Computed values

Calculations on C on Te's site in alpha-GeTe [R3m] with r2SCAN+rVV10 yield a distance from the C atom to its nearest neighbour, Ge (charge -2) of 2.07 Å and a displacement of the C atom from the lattice site (charge -2) of 0.59 Å. With DD-RSH-CAM, we obtain for C on O's site in alpha-quartz GeO2 [P3121] (remark: this charge state isn't settled) a distance from the C atom to its nearest neighbour, Ge (charge -2) of 1.82 Å and a displacement of the C atom from the lattice site (charge -2) of 0.32 Å.